Computed values

compound; symmetry; case; method; remark; result
Ba3Hf2O7; I4/mmm; Dy on Ba's site, site 4e at 0 0 0.19, in the growth that favours it most; r2SCAN with HSE06 band edges; further charges may be stable; "formation energy with Fermi level at valence band top (charge +1) -2.26 eV; formation energy with Fermi level at valence band top (charge 0) 2.58 eV"
monoclinic GaAlO₃; -; Mg replacing Al, under the most favorable growth conditions for the defect; r2SCAN with HSE06 band edges; further charges may be stable; "formation energy with Fermi level at valence band top (charge +1) 2.88 eV; formation energy with Fermi level at valence band top (charge 0) 1.94 eV; formation energy with Fermi level at valence band top (charge -1) 3.24 eV"
La3MgAlS7; P63; Ca on La's site, in the growth that favours it most; r2SCAN with HSE06 band edges; -; "formation energy with Fermi level at valence band top (charge +1) 1.06 eV; formation energy with Fermi level at valence band top (charge 0) 1.31 eV; formation energy with Fermi level at valence band top (charge -1) 1.74 eV"
Au₂(SeO₃)₂(SeO₄); Cmc2₁; S replacing O, 8b site (0.08, 0.04, 0.18), in equilibrium with the compound's decomposition products; r2SCAN+rVV10 with HSE06 band edges; -; "formation energy with Fermi level at valence band top (charge +1) 5.92 eV; formation energy with Fermi level at valence band top (charge 0) 6.81 eV"